Relaxed structures from a DFT study of an extra O atom in amorphous Ta36Si14N50

They can include metastable forms, forms that only their symmetry keeps from distorting, and reference structures, such as a clean host or a free molecule. Many lattices were held, and may come from another functional. Learned potentials proposed many of the starting structures, and made any amorphous part.

A cell of the glass with one added O atom (56 N, 1 O, 16 Si and 40 Ta atoms), relaxed in r2SCAN:
113
Lattice="11.0577 0.0484 -0.0249 0.0486 11.1863 -0.1734 -0.0242 -0.1724 11.2624" pbc="T T T"
Si 7.676 10.589 -0.12
N 8.049 6.027 0.136
N 10.265 1.556 0.155
N 4.294 5.938 0.229
N 1.952 1.293 0.329
Ta 10.294 10.494 0.349
Ta 6.017 1.552 0.357
N 1.856 4.083 0.393
Ta 9.776 7.301 0.475
N 7.469 2.991 0.719
N 3.728 8.702 0.66
N 1.259 9.793 0.849
Si 2.623 2.725 1.11
N 4.375 2.675 1.138
Si 8.101 4.561 1.094
Ta 5.347 10.028 1.239
N 9.721 3.995 1.536
N 6.341 8.106 1.682
Ta 8.951 1.866 1.905
Ta 4.518 7.088 1.947
N 9.992 9.003 1.891
N 3.494 10.959 1.943
Ta 5.215 4.261 2.116
Ta 7.94 9.322 2.108
Ta 2.523 8.905 2.317
Ta 1.476 0.364 2.446
N 7.083 5.012 2.389
N 9.863 6.505 2.545
Si 6.798 0.536 2.664
N 3.703 5.283 2.705
N 2.396 2.288 2.772
Si 10.257 10.88 2.816
N 1.244 7.542 2.948
Si 10.206 4.881 2.992
Ta 4.449 1.338 3.058
N 10.711 1.63 3.082
Si 10.636 7.922 3.108
Ta 6.844 6.651 3.422
N 0.764 4.537 3.724
Ta 2.209 5.978 3.742
N 8.139 2.537 3.85
O 7.971 8.254 3.834
N 5.182 3.322 3.872
Si 4.462 9.155 3.95
N 5.119 7.53 4.039
Ta 1.047 2.442 4.352
N 1.835 0.467 4.55
N 10.408 8.712 4.616
Si 8.901 3.939 4.74
Ta 9.412 1.212 4.826
N 4.572 0.961 5.094
N 6.355 5.6 5.138
Ta 6.477 2.043 5.174
Si 4.975 4.436 5.166
Ta 0.439 10.411 5.168
N 7.439 0.143 5.311
N 3.643 5.45 5.364
Ta 8.469 9.472 5.398
N 10.283 2.958 5.555
N 1.348 6.537 5.564
Ta 5.574 10.613 5.886
N 6.611 8.737 6.019
Ta 0.586 4.545 6.095
Ta 5.37 7.232 6.085
N 1.858 2.766 6.241
N 9.766 11.043 6.172
Ta 2.719 0.924 6.373
Ta 10.927 7.768 6.36
N 5.401 3.447 6.524
Si 2.712 6.212 6.565
Ta 7.316 4.511 6.718
N 7.945 2.603 7.003
N 3.589 7.605 6.999
N 1.341 10.897 7.046
Si 9.591 5.649 7.056
N 9.188 8.5 7.08
N 4.003 10.53 7.103
Ta 7.958 0.618 7.417
Ta 2.534 9.259 7.564
N 1.908 5.18 7.653
Ta 9.84 3.066 7.937
Ta 7.388 8.828 8.012
Ta 10.483 10.201 7.989
N 6.47 10.667 7.996
N 3.598 1.83 8.142
N 0.726 8.127 8.13
Ta 2.034 3.245 8.297
Si 6.384 6.415 8.389
Ta 5.168 3.377 8.565
N 9.495 0.884 8.667
N 6.644 4.73 8.901
Ta 0.41 5.942 8.929
Ta 4.775 0.401 8.974
N 0.591 2.325 9.333
N 3.58 4.124 9.443
Ta 8.638 5.372 9.384
N 5.693 7.712 9.354
N 6.096 1.898 9.53
N 2.951 9.142 9.45
N 0.582 10.581 9.821
N 9.003 3.438 9.856
Si 9.207 8.742 9.851
Ta 1.012 8.496 10.132
N 2.09 6.532 10.202
Ta 8.426 1.588 10.329
Ta 3.938 7.512 10.312
Si 0.598 1.027 10.46
N 10.528 5.593 10.675
Ta 10.912 3.708 10.825
Si 2.862 5.019 10.754
N 4.717 -0.12 10.895
Ta 7.12 7.676 10.939
Ta 2.841 10.425 11.056

A cell of the glass after its guest was taken out (56 N, 16 Si and 40 Ta atoms), relaxed in r2SCAN:
112
Lattice="11.0577 0.0484 -0.0249 0.0486 11.1863 -0.1734 -0.0242 -0.1724 11.2624" pbc="T T T"
Si 7.666 10.595 0.04
N 8.027 6.039 0.127
N 10.209 1.516 0.154
N 4.284 5.962 0.212
N 1.921 1.309 0.341
Ta 6.032 1.533 0.398
N 1.857 4.092 0.393
Ta 10.329 10.474 0.364
Ta 9.739 7.328 0.461
N 7.457 3.006 0.747
N 3.715 8.716 0.656
N 1.255 9.778 0.866
Si 2.621 2.735 1.122
Si 8.095 4.584 1.104
N 4.375 2.698 1.151
Ta 5.349 10.027 1.228
N 9.72 4.002 1.531
N 6.359 8.13 1.723
Ta 8.938 1.873 1.923
Ta 4.538 7.108 1.918
N 9.969 8.974 1.867
N 3.49 10.969 1.936
Ta 5.239 4.267 2.148
Ta 2.522 8.902 2.326
Ta 7.94 9.281 2.28
N 7.095 5.051 2.404
Ta 1.469 0.359 2.481
N 9.836 6.503 2.549
Si 6.804 0.513 2.672
N 3.709 5.302 2.685
N 2.392 2.287 2.783
Si 10.227 10.887 2.845
N 1.25 7.516 2.924
Ta 4.452 1.346 3.038
Si 10.198 4.882 2.992
N 10.704 1.62 3.09
Si 10.636 7.908 3.083
Ta 6.861 6.74 3.395
N 0.758 4.538 3.726
Ta 2.206 5.96 3.736
N 8.145 2.547 3.863
N 5.199 3.332 3.885
N 5.091 7.509 4.026
Si 4.454 9.134 3.954
Ta 1.056 2.441 4.376
N 1.832 0.464 4.569
N 10.385 8.686 4.579
Si 8.899 3.959 4.744
Ta 9.432 1.247 4.86
N 4.57 0.955 5.093
Ta 6.474 2.038 5.176
Si 5.004 4.455 5.177
N 6.385 5.618 5.164
Ta 8.459 9.509 5.247
Ta 0.431 10.406 5.171
N 7.448 0.164 5.298
N 3.648 5.438 5.358
N 10.298 2.981 5.568
N 1.358 6.532 5.561
Ta 5.58 10.58 5.841
N 6.707 8.677 5.875
Ta 0.605 4.548 6.102
Ta 5.397 7.224 6.075
N 9.754 11.045 6.178
N 1.873 2.762 6.256
Ta 10.912 7.779 6.348
Ta 2.729 0.907 6.388
N 5.403 3.448 6.539
Si 2.727 6.209 6.559
Ta 7.318 4.508 6.725
N 7.963 2.583 6.981
N 3.598 7.599 7.002
N 9.189 8.521 7.046
Si 9.597 5.648 7.062
N 4.018 10.508 7.077
N 1.337 10.887 7.054
Ta 7.95 0.603 7.412
Ta 2.546 9.246 7.55
N 1.931 5.173 7.655
Ta 9.848 3.051 7.938
Ta 7.399 8.767 7.935
N 6.476 10.588 7.938
Ta 10.482 10.189 7.98
N 0.7 8.147 8.132
N 3.608 1.795 8.174
Ta 2.046 3.236 8.309
Si 6.376 6.398 8.383
Ta 5.186 3.352 8.571
N 9.466 0.863 8.684
N 6.65 4.71 8.905
Ta 0.426 5.929 8.92
Ta 4.835 0.384 8.971
N 0.57 2.328 9.332
N 5.696 7.699 9.346
N 3.596 4.109 9.447
Ta 8.634 5.385 9.385
N 2.951 9.177 9.444
N 6.185 1.836 9.477
N 0.587 10.584 9.846
N 8.985 3.446 9.856
Si 9.106 8.84 9.893
Ta 1.018 8.485 10.117
N 2.096 6.54 10.184
Ta 8.398 1.629 10.298
Ta 3.942 7.531 10.3
Si 0.568 1.037 10.465
Si 2.866 5.023 10.742
N 10.519 5.613 10.673
Ta 10.922 3.747 10.823
N 4.679 -0.092 10.887
Ta 7.06 7.683 10.948
Ta 2.801 10.437 11.069

A cell of the glass after its guest was taken out (56 N, 16 Si and 40 Ta atoms), relaxed in r2SCAN:
112
Lattice="11.0577 0.0484 -0.0249 0.0486 11.1863 -0.1734 -0.0242 -0.1724 11.2624" pbc="T T T"
N 10.166 1.53 0.125
N 8 6.109 0.147
Si 7.684 10.637 0.098
N 4.196 6.026 0.166
N 1.891 1.327 0.317
Ta 10.359 10.465 0.309
N 1.798 4.131 0.417
Ta 9.737 7.409 0.433
Ta 6.041 1.571 0.49
N 3.814 8.753 0.605
N 1.297 9.747 0.827
N 7.276 3.223 0.905
N 4.322 2.706 1.122
Si 2.591 2.76 1.112
Si 8.069 4.74 1.208
Ta 5.353 10.119 1.274
N 9.693 4.056 1.54
Ta 4.672 7.087 1.835
N 6.342 8.237 1.757
Ta 8.92 1.923 1.851
N 10.021 8.976 1.905
N 3.48 10.984 1.877
Ta 5.447 4.074 2.181
Ta 2.567 8.835 2.228
Ta 7.937 9.25 2.328
Ta 1.498 0.349 2.454
N 3.947 5.254 2.649
N 7.148 5.284 2.596
Si 6.858 0.524 2.721
N 9.807 6.5 2.721
N 2.368 2.286 2.772
N 1.323 7.411 2.83
Si 10.29 10.738 2.766
Ta 4.485 1.372 2.985
Si 10.314 4.869 2.974
N 10.671 1.649 3.054
Si 10.749 7.885 3.085
N 0.817 4.503 3.726
Ta 2.396 5.909 3.684
N 8.139 2.539 3.873
N 5.259 3.276 3.938
N 4.433 7.475 4.008
Si 4.243 9.234 4.027
Ta 8.078 5.989 4.178
Ta 0.994 2.398 4.336
N 1.828 0.497 4.557
N 10.5 8.705 4.55
Ta 9.283 1.006 4.676
Si 8.937 3.76 4.826
N 4.56 0.927 5.113
Ta 6.453 1.995 5.209
Si 4.983 4.406 5.206
N 6.295 5.625 5.179
Ta 8.471 9.42 5.238
Ta 0.47 10.391 5.156
N 7.4 0.085 5.288
N 3.554 5.263 5.371
N 1.36 6.515 5.484
N 10.266 2.854 5.576
Ta 5.284 7.269 5.838
N 6.633 8.651 5.912
Ta 5.577 10.546 5.858
Ta 0.56 4.548 6.057
N 9.778 10.989 6.138
N 1.843 2.749 6.241
Ta 10.912 7.757 6.3
Ta 2.756 0.934 6.389
Si 2.684 6.172 6.528
N 5.395 3.428 6.573
Ta 7.306 4.504 6.766
N 7.921 2.6 7.01
Si 9.523 5.696 6.995
N 3.582 7.54 6.986
N 9.2 8.479 7.04
N 1.371 10.864 7.024
N 4.053 10.538 7.17
Ta 8.017 0.593 7.361
Ta 2.583 9.237 7.511
N 1.853 5.168 7.622
Ta 9.826 3.13 7.886
Ta 7.431 8.801 7.944
Ta 10.481 10.172 7.959
N 6.531 10.638 7.962
N 0.707 8.164 8.086
N 3.587 1.819 8.176
Ta 2.011 3.252 8.293
Si 6.331 6.489 8.331
Ta 5.139 3.394 8.604
N 9.469 0.867 8.696
N 6.58 4.809 8.89
Ta 0.36 5.961 8.891
Ta 4.892 0.434 8.99
N 0.538 2.373 9.329
N 5.709 7.792 9.331
N 3.526 4.142 9.446
Ta 8.597 5.445 9.379
N 2.926 9.191 9.424
N 6.143 1.943 9.569
N 8.952 3.491 9.843
N 0.6 10.608 9.82
Si 9.07 8.865 9.896
Ta 0.99 8.49 10.079
Ta 8.358 1.698 10.238
N 2.044 6.577 10.164
Ta 3.954 7.548 10.251
Si 0.529 1.061 10.442
Si 2.789 5.061 10.734
N 10.461 5.652 10.652
Ta 10.889 3.79 10.803
N 4.69 -0.065 10.884
Ta 7.022 7.732 10.98
Ta 2.81 10.475 11.025

A cell of the glass after its guest was taken out (56 N, 16 Si and 40 Ta atoms), relaxed in r2SCAN:
112
Lattice="11.0577 0.0484 -0.0249 0.0486 11.1863 -0.1734 -0.0242 -0.1724 11.2624" pbc="T T T"
Ta 2.877 10.581 -0.127
Si 7.651 10.59 -0.086
N 10.239 1.574 0.163
N 4.306 5.872 0.157
N 8.04 6.039 0.163
N 1.938 1.268 0.33
Ta 6.01 1.55 0.354
N 1.831 4.069 0.374
Ta 10.264 10.516 0.36
Ta 9.764 7.281 0.483
N 3.678 8.712 0.658
N 7.407 3.045 0.761
N 1.236 9.783 0.88
Si 2.603 2.719 1.101
N 4.351 2.691 1.124
Si 8.077 4.599 1.158
Ta 5.337 10.023 1.189
N 9.701 3.996 1.551
N 6.308 8.084 1.625
Ta 4.486 7.09 1.806
Ta 8.927 1.886 1.919
N 9.956 9.015 1.887
N 3.523 10.952 1.987
Ta 5.22 4.312 2.057
Ta 7.901 9.255 2.166
Ta 1.437 0.338 2.447
N 7.058 5.112 2.444
Ta 2.584 8.941 2.397
N 10.02 6.497 2.457
Si 6.783 0.518 2.644
N 3.715 5.344 2.719
N 2.365 2.275 2.76
Si 10.207 10.906 2.834
Ta 4.441 1.373 3.024
Si 10.254 4.89 2.985
N 1.278 7.604 2.978
N 10.692 1.638 3.085
Si 10.655 7.949 3.089
Ta 6.678 6.782 3.448
N 8.11 2.566 3.849
N 5.149 3.35 3.845
N 0.799 4.553 3.758
Ta 2.25 6.046 3.787
N 7.982 8.193 3.821
Si 4.483 8.618 4.098
Ta 1.031 2.44 4.343
N 1.796 0.444 4.551
N 10.421 8.71 4.616
Si 8.872 3.98 4.722
Ta 9.367 1.234 4.852
N 4.55 0.906 5.046
Ta 6.445 2.058 5.146
Si 4.942 4.464 5.142
N 6.241 5.697 5.143
Ta 0.386 10.421 5.194
N 7.377 0.138 5.345
N 3.627 5.501 5.408
Ta 8.444 9.44 5.361
N 10.256 2.975 5.548
N 1.321 6.528 5.608
Ta 5.511 10.527 5.802
N 6.602 8.691 6.007
Ta 0.57 4.527 6.1
N 1.841 2.745 6.233
Ta 5.301 7.238 6.197
N 9.722 11.045 6.179
Ta 2.709 0.894 6.35
Ta 10.912 7.772 6.371
N 5.362 3.448 6.487
Si 2.668 6.204 6.63
Ta 7.272 4.545 6.708
N 7.902 2.616 6.965
N 1.337 10.891 7.036
Si 9.567 5.647 7.072
N 9.156 8.473 7.071
N 3.987 10.471 7.072
N 3.524 7.55 7.192
Ta 7.883 0.631 7.426
Ta 2.475 9.25 7.594
N 1.862 5.132 7.672
Ta 9.79 3.039 7.936
Ta 7.36 8.781 7.99
Ta 10.372 10.174 8.014
N 6.448 10.603 7.957
N 3.585 1.782 8.132
N 0.66 8.114 8.168
Ta 2.011 3.194 8.29
Si 6.358 6.371 8.418
Ta 5.157 3.349 8.527
N 9.433 0.905 8.649
Ta 4.814 0.38 8.932
N 6.614 4.684 8.926
Ta 0.388 5.934 8.945
N 0.566 2.297 9.334
N 5.654 7.706 9.33
N 3.556 4.074 9.412
Ta 8.595 5.37 9.397
N 6.153 1.855 9.454
N 2.895 9.217 9.492
N 8.973 3.438 9.85
N 0.47 10.573 9.828
Si 9.125 8.771 9.893
Ta 0.969 8.523 10.146
N 2.067 6.515 10.195
Ta 8.382 1.603 10.343
Ta 3.884 7.521 10.271
Si 0.569 1.011 10.469
Si 2.846 4.989 10.713
N 10.486 5.581 10.658
N 4.714 -0.113 10.849
Ta 10.879 3.69 10.821
Ta 7.062 7.638 10.888

A cell of the glass with one added O atom (56 N, 1 O, 16 Si and 40 Ta atoms), relaxed in r2SCAN:
113
Lattice="11.0577 0.0484 -0.0249 0.0486 11.1863 -0.1734 -0.0242 -0.1724 11.2624" pbc="T T T"
Si 7.693 10.661 -0.074
N 10.225 1.596 0.148
N 4.223 5.956 0.125
N 8.039 6.156 0.123
N 1.922 1.314 0.319
Ta 10.31 10.531 0.294
Ta 5.988 1.597 0.377
N 1.764 4.107 0.438
Ta 9.812 7.383 0.39
N 3.797 8.718 0.556
N 7.315 3.147 0.8
N 1.265 9.775 0.835
Si 2.558 2.749 1.137
Si 8.012 4.708 1.099
N 4.31 2.7 1.156
Ta 5.37 10.145 1.152
N 9.638 4.048 1.488
N 6.364 8.303 1.544
Ta 4.757 7.151 1.653
Ta 8.905 1.929 1.864
N 10.035 9.058 1.876
N 3.524 10.983 1.882
Ta 5.212 4.192 2.187
N 10.366 6.547 2.189
Ta 7.969 9.289 2.193
N 6.896 5.358 2.323
Ta 2.679 8.961 2.251
Ta 1.464 0.343 2.455
Si 6.799 0.57 2.667
Si 10.28 10.788 2.745
N 2.347 2.283 2.798
Si 10.382 4.966 2.772
N 3.985 5.515 2.764
N 1.466 7.619 2.971
Si 10.86 7.961 2.993
Ta 4.421 1.318 3.059
N 10.641 1.597 3.074
O 0.593 4.314 3.688
N 8.008 8.053 3.731
N 8.097 2.542 3.912
N 5.164 3.309 3.939
N 9.222 5.069 4.008
Ta 7.61 6.165 3.958
Ta 2.901 6.647 3.958
Si 4.271 8.747 4.189
Ta 0.957 2.366 4.361
N 1.812 0.439 4.543
N 10.502 8.621 4.548
Ta 9.239 0.991 4.689
Si 8.812 3.735 5.011
N 4.572 0.844 5.077
Ta 0.441 10.348 5.141
Ta 6.437 1.975 5.212
N 7.365 0.023 5.268
Si 4.976 4.381 5.274
N 6.269 5.604 5.269
Ta 8.487 9.346 5.311
N 1.392 6.42 5.516
N 10.213 2.817 5.637
N 3.759 5.494 5.569
N 6.623 8.599 5.941
Ta 5.572 10.461 5.871
Ta 0.554 4.477 6.081
Ta 5.25 7.187 6.148
N 9.752 10.955 6.124
N 1.841 2.718 6.223
Ta 10.96 7.71 6.305
Ta 2.714 0.868 6.369
N 5.357 3.354 6.593
Si 2.65 6.141 6.684
Ta 7.27 4.435 6.868
N 9.203 8.391 7.022
N 1.32 10.863 7.025
N 7.855 2.522 7.105
Si 9.533 5.621 7.065
N 3.999 10.477 7.106
N 3.515 7.454 7.336
Ta 7.984 0.537 7.367
Ta 2.55 9.204 7.564
N 1.82 5.075 7.677
Ta 9.801 3.014 7.917
Ta 7.392 8.73 7.919
Ta 10.502 10.156 7.922
N 6.482 10.584 7.928
N 0.675 8.129 8.108
N 3.568 1.767 8.151
Ta 1.997 3.165 8.295
Si 6.285 6.417 8.424
Ta 5.097 3.367 8.624
N 9.443 0.843 8.672
Ta 4.875 0.4 8.934
Ta 0.36 5.922 8.917
N 6.533 4.752 9.014
N 0.526 2.314 9.322
N 5.688 7.845 9.3
Ta 8.567 5.403 9.387
N 6.101 1.915 9.538
N 3.468 4.052 9.487
N 2.891 9.227 9.472
N 8.933 3.469 9.845
Si 9.116 8.873 9.835
N 0.564 10.604 9.807
Ta 0.961 8.512 10.088
N 2.02 6.537 10.17
Ta 3.907 7.509 10.164
Ta 8.365 1.647 10.337
Si 0.554 1.042 10.459
N 10.433 5.601 10.604
Si 2.761 5.025 10.748
N 4.694 -0.084 10.82
Ta 10.843 3.722 10.793
Ta 7.062 7.754 10.859
Ta 2.798 10.459 11.076

A cell of the glass after its guest was taken out (56 N, 16 Si and 40 Ta atoms), relaxed in r2SCAN:
112
Lattice="11.0577 0.0484 -0.0249 0.0486 11.1863 -0.1734 -0.0242 -0.1724 11.2624" pbc="T T T"
N 4.198 6.083 0.008
Si 7.698 10.651 -0.03
N 10.068 1.512 0.088
N 7.993 6.152 0.189
N 1.843 1.35 0.322
Ta 10.339 10.448 0.253
N 1.776 4.166 0.392
Ta 9.778 7.365 0.448
N 3.805 8.784 0.438
Ta 6.059 1.64 0.518
N 1.296 9.744 0.773
Si 2.545 2.795 1.118
N 7.101 3.368 1.073
N 4.279 2.78 1.174
Ta 5.339 10.19 1.183
Si 8.048 4.803 1.27
N 9.618 4.015 1.487
Ta 4.693 7.169 1.581
N 6.322 8.303 1.561
Ta 8.844 2.008 1.76
N 10.062 8.971 1.877
N 3.505 10.997 1.887
Ta 5.443 4.088 2.229
Ta 2.671 8.934 2.2
N 10.244 6.425 2.278
Ta 7.966 9.239 2.255
Ta 1.483 0.36 2.441
N 7.161 5.361 2.646
Si 6.841 0.533 2.726
Si 10.325 10.644 2.7
N 2.29 2.336 2.773
Si 10.618 4.777 2.809
N 4.183 5.595 2.771
N 1.474 7.524 2.849
Ta 4.458 1.39 2.993
N 10.508 1.636 2.999
Si 10.869 7.839 2.985
N 7.984 7.989 3.782
N 8.08 2.551 3.942
Ta 2.909 6.583 3.905
N 5.195 3.31 3.996
Ta 7.926 6.082 4.212
Ta 0.867 2.391 4.28
N 9.719 4.933 4.318
Si 3.949 8.849 4.413
N 1.793 0.507 4.516
Ta 9.115 0.841 4.527
N 10.545 8.585 4.507
N 4.531 0.858 5.107
Si 8.892 3.614 5.067
Ta 0.527 10.287 5.076
Ta 6.413 1.977 5.241
N 7.26 -0.042 5.272
Si 4.998 4.428 5.287
N 6.289 5.654 5.272
Ta 8.456 9.308 5.314
N 1.36 6.361 5.465
N 3.756 5.512 5.587
N 10.214 2.611 5.696
Ta 5.472 10.442 5.873
Ta 0.44 4.428 6.043
N 6.572 8.6 5.973
N 9.773 10.889 5.987
N 1.826 2.762 6.195
Ta 5.237 7.172 6.207
Ta 2.693 0.939 6.321
Ta 10.969 7.692 6.253
N 5.35 3.391 6.617
Si 2.599 6.106 6.681
Ta 7.269 4.465 6.871
N 9.224 8.386 7.026
N 1.347 10.862 6.971
N 7.797 2.508 7.138
Si 9.449 5.721 7.132
Ta 8.032 0.507 7.247
Ta 2.613 9.18 7.329
N 4.052 10.564 7.267
N 3.508 7.337 7.473
N 1.701 5.069 7.65
Ta 9.793 3.066 7.844
Ta 10.531 10.137 7.841
Ta 7.398 8.784 7.945
N 0.744 8.162 8.012
N 6.546 10.64 7.958
N 3.57 1.8 8.202
Ta 1.984 3.175 8.274
Si 6.319 6.44 8.453
N 9.5 0.796 8.597
Ta 5.092 3.382 8.644
Ta 0.304 5.954 8.93
Ta 4.915 0.448 8.999
N 6.531 4.768 9.033
N 0.505 2.353 9.33
N 5.731 7.9 9.304
N 2.855 9.295 9.338
N 3.459 4.145 9.413
Ta 8.537 5.387 9.455
N 6.163 1.984 9.642
Si 9.181 8.774 9.785
N 0.587 10.625 9.783
N 8.938 3.418 9.866
Ta 8.294 1.612 10.009
Ta 3.863 7.591 9.991
Ta 0.938 8.52 10.005
N 1.974 6.584 10.116
Si 0.474 1.055 10.444
N 10.396 5.6 10.632
Si 2.753 5.095 10.688
Ta 10.861 3.757 10.814
N 4.658 -0.01 10.874
Ta 7.087 7.775 10.901
Ta 2.75 10.485 10.98

A cell of the glass with one added O atom (56 N, 1 O, 16 Si and 40 Ta atoms), relaxed in r2SCAN:
113
Lattice="10.7636 0.2143 0.0063 0.2083 11.085 0.1058 0.0055 0.1071 11.3319" pbc="T T T"
N 0.635 8.534 0.131
N 0.21 1.337 0.165
N 4.606 3.755 0.179
Ta 1.14 4.962 0.245
Si 8.291 5.685 0.216
N 2.891 5.935 0.157
Ta 2.141 1.949 0.4
N 5.527 1.041 0.513
Ta 4.515 7.184 0.469
N 9.217 10.402 0.841
N 2.596 10.77 0.83
Ta 9.301 8.259 0.901
Ta 0.557 10.403 0.965
Si 8.139 2.251 1.531
N 1.279 3.405 1.587
Ta 6.319 9.021 1.734
Si 4.642 4.266 1.818
N 5.342 5.831 1.893
Si 9.955 5.943 1.886
O 3.4 1.799 2.102
Ta 1.09 7.585 2.115
N 3.174 8.146 2.166
N 4.801 10.294 2.151
Ta 10.544 2.189 2.321
Si 3.123 9.893 2.294
Ta 7.301 6.387 2.46
Ta 5.62 0.893 2.567
N 8.087 8.471 2.643
Ta 8.869 10.913 2.787
N 5.483 3.144 2.89
N 3.366 4.688 2.965
Si 2.123 1.35 3.094
Si 7.176 3.625 3.059
Ta 1.223 4.692 3.248
Ta 4.001 6.711 3.277
N 2.649 10.82 3.748
N 10.094 3.54 3.807
Ta 0.611 10.102 3.838
N 5.749 7.741 3.871
Ta 9.643 7.724 3.9
N 10.125 0.918 3.998
Si 8.974 4.868 4.038
N 7.157 0.449 4.067
N 1.938 2.657 4.252
Ta 3.889 3.142 4.354
N 8.079 6.363 4.426
N 4.554 1.206 4.544
Ta 7.163 9.311 4.453
N 9.352 9.67 4.524
Ta 8.665 2.093 4.81
Ta 1.583 7.329 5.041
N 1.666 5.251 5.195
N 3.637 7.008 5.281
Si 5.076 7.91 5.548
N 1.781 9.332 5.556
N 5.308 9.681 5.626
Ta 0.328 3.753 5.691
Ta 3.465 10.867 5.765
Ta 6.144 0.537 5.868
N 4.324 4.122 5.912
N 10.448 7.548 5.884
N 7.079 2.354 6.265
Ta 8.743 6.18 6.344
N 1.981 0.931 6.546
N 10.032 2.249 6.455
Ta 9.37 9.453 6.526
N 7.124 4.985 6.7
Ta 2.865 5.425 6.812
N 8.148 10.98 7.132
Si 0.396 0.966 7.197
Ta 5.758 3.629 7.218
N 5.456 7.421 7.198
Ta 6.834 9.089 7.208
N 4.501 0.931 7.277
N 1.994 3.58 7.333
N 10.138 4.998 7.284
Si 1.615 9.391 7.3
Ta 8.521 3.464 7.468
N 3.3 9.59 7.556
N 10.924 10.607 7.559
Ta 0.419 6.659 7.806
Ta 2.963 1.926 8.219
Si 8.001 1.042 8.336
Ta 6.583 6.158 8.332
Si 8.644 7.693 8.5
N 2.961 6.515 8.599
Si 5.48 10.894 8.571
N 4.346 3.386 8.739
N 1.068 8.443 8.652
Ta 4.382 8.489 8.731
N 0.84 1.598 8.755
Ta 0.678 4.025 8.787
N 6.954 3.917 9.067
N 6.473 0.881 9.228
N 9.649 3.345 9.493
N 9.123 0.529 9.626
Ta 10.419 9.76 9.646
Ta 3.962 5.172 9.842
N 0.513 5.886 9.77
Si 10.319 1.769 9.922
N 5.457 6.594 10.061
N 8.96 8.578 10.117
N 3.52 1.365 10.167
Ta 5.482 2.574 10.34
N 1.928 3.615 10.342
Si 8.194 3.856 10.3
Ta 1.928 7.5 10.266
Ta 7.035 7.904 10.568
N 3.574 8.77 10.604
N 6.335 9.842 11.102
Ta 4.419 10.738 11.132
Ta 7.369 0.302 11.207
N 7.555 2.538 11.207

A cell of the glass after its guest was taken out (56 N, 16 Si and 40 Ta atoms), relaxed in r2SCAN:
112
Lattice="10.7636 0.2143 0.0063 0.2083 11.085 0.1058 0.0055 0.1071 11.3319" pbc="T T T"
N 0.628 8.54 0.129
N 0.175 1.339 0.18
N 4.549 3.725 0.194
Ta 1.12 4.962 0.233
Si 8.303 5.68 0.222
N 2.858 5.952 0.2
Ta 2.116 1.908 0.406
N 5.53 1.044 0.545
Ta 4.488 7.181 0.458
N 9.214 10.384 0.827
N 2.604 10.792 0.84
Ta 9.301 8.236 0.898
Ta 0.541 10.409 0.98
Si 8.143 2.265 1.553
N 1.319 3.398 1.572
Si 4.626 4.26 1.815
Ta 6.313 9.008 1.759
N 5.345 5.816 1.869
Si 9.954 5.924 1.897
Ta 1.095 7.57 2.095
N 4.809 10.307 2.135
N 3.153 8.17 2.185
Ta 10.548 2.192 2.335
Si 3.139 9.908 2.294
Ta 7.299 6.357 2.476
Ta 5.717 0.843 2.6
N 8.106 8.494 2.646
Ta 8.878 10.883 2.782
Si 2.258 1.391 2.929
N 5.428 3.088 2.863
N 3.376 4.691 2.976
Si 7.128 3.627 3.071
Ta 1.238 4.673 3.245
Ta 4.022 6.72 3.256
N 2.661 10.851 3.722
N 10.088 3.547 3.823
N 5.757 7.746 3.85
Ta 0.64 10.151 3.832
Ta 9.669 7.738 3.894
N 10.11 0.928 3.975
Si 8.969 4.874 4.042
N 7.212 0.444 4.108
N 1.941 2.641 4.158
Ta 3.875 3.131 4.348
N 8.095 6.39 4.426
N 4.563 1.188 4.519
Ta 7.188 9.296 4.452
N 9.388 9.673 4.541
Ta 8.649 2.092 4.822
Ta 1.606 7.33 5.037
N 1.674 5.238 5.189
N 3.656 6.997 5.268
Si 5.087 7.913 5.543
N 1.804 9.338 5.541
N 5.312 9.683 5.622
Ta 0.308 3.768 5.699
Ta 3.465 10.89 5.741
Ta 6.152 0.521 5.877
N 4.321 4.108 5.921
N 10.468 7.545 5.878
N 7.075 2.349 6.277
Ta 8.74 6.194 6.348
N 1.979 0.943 6.537
N 10.029 2.256 6.455
Ta 9.371 9.439 6.538
N 7.129 4.988 6.718
Ta 2.87 5.417 6.812
N 8.144 10.97 7.148
Si 0.396 0.974 7.196
Ta 5.75 3.627 7.229
N 5.433 7.427 7.208
Ta 6.827 9.086 7.217
N 4.504 0.945 7.274
N 1.979 3.579 7.327
N 10.13 5.005 7.282
Si 1.62 9.406 7.289
Ta 8.515 3.464 7.48
N 10.922 10.614 7.545
N 3.302 9.611 7.555
Ta 0.425 6.668 7.807
Ta 2.966 1.928 8.222
Si 7.995 1.04 8.343
Ta 6.558 6.168 8.332
Si 8.631 7.687 8.504
N 2.923 6.503 8.601
N 1.072 8.46 8.644
Si 5.477 10.902 8.569
N 4.341 3.387 8.746
Ta 4.375 8.519 8.735
N 0.836 1.595 8.762
Ta 0.673 4.026 8.791
N 6.942 3.902 9.081
N 6.467 0.878 9.242
N 9.641 3.346 9.496
N 9.119 0.528 9.63
Ta 10.413 9.756 9.646
N 0.488 5.893 9.763
Si 10.309 1.77 9.925
Ta 3.911 5.16 9.864
N 5.445 6.57 10.073
N 8.951 8.575 10.111
N 3.527 1.354 10.156
N 1.944 3.647 10.319
Si 8.187 3.854 10.309
Ta 1.921 7.497 10.257
Ta 5.474 2.576 10.353
Ta 7.028 7.892 10.576
N 3.571 8.781 10.606
N 6.344 9.836 11.124
Ta 7.373 0.299 11.21
N 7.553 2.539 11.225
Ta 4.428 10.755 11.15
